Simulation summary

Ga4P3As (Amm2), +2.25% uniaxial strain along [100], other dimensions held; DFT-LDA; energy relative to the unstrained cell: 4.827 meV/atom; uniaxial stress, positive in tension: 3.506 GPa
MgMnF4 (Cmmm); LAK; largest spin moment on one atom: 4.617 μB
Pb4Ti2Sb2O13 (Imm2), -0.75% biaxial strain in the (100) plane; DFT (PBE); longest distance from Pb to its first shell of neighbours: 2.901 Å; strain normal to the (100) plane: 0.514 %
SiGe (I-4m2), -2.4% biaxial strain in the (001) plane; GFN1-xTB (tight binding); energy relative to the unstrained cell: 10.58 meV/atom; mean in-plane stress, positive in tension: -3.135 GPa